TM predicts that a Sb atom occupying an Al lattice site in CsCl-type RhAl (1 out of 16) (remark: doubtful: it includes the strain energy of another functional's geometry) has a substitution energy E_sub of 2.66 eV.
MEAM (force field) predicts that MnCo2 in Cmcm has a Hill-averaged shear modulus GH of 64.89 GPa, a polycrystalline Young's modulus (Hill) of 174.1 GPa, a νH of 0.342, a longitudinal wave speed cL in a polycrystal of 5.632 km/s, a transverse elastic wave velocity in the polycrystal of 2.762 km/s and an elastic Debye temperature θD of 412.2 K.
DFT (PBEsol) gives a neutral Be vacancy in Cs4BeP2 in R-3m (28-atom cell, from the pure elements) an E_form of 1.21 eV.
BEEF-vdW gives an Ag atom occupying a Rh lattice site in Ca2RhPdSn4 in Amm2 (1 out of 4) (remark: doubtful: it includes the strain energy of another functional's geometry) a substitution energy E_sub of 1.21 eV.
r2SCAN meta-GGA gives Ga substituting for As in Ni5SiAs in P4/mmm (1 in 4) a substitution energy E_sub of 0.10 eV.
r2SCAN+rVV10 gives the (100) surface of LaRhPdIn2 in P4/nmm (t_film = 9.1 Å) a surface formation energy of 1.10 J m-2.
HSE06 hybrid DFT predicts that a neutral Ag vacancy defect in BaAg2ZnF8 in P-1 (36-atom supercell, elemental reference states) (remark: doubtful: it includes the strain energy of another functional's geometry) has an E_form of 1.47 eV.
r2SCAN meta-GGA predicts that a (10-10) film of Ti2NiAl3 (about 9 Å thick (on the ordered crystal's own axes)) has a magnetic moment of 0.42 μ_B/atom.